Simulation summary

At the HSE12 level, Hg₂Cd₃Se₄Te [Imm2] (+2% biaxial strain parallel to (100), zero out-of-plane strain) shows a calculated E_g (direct) of 0.787 eV.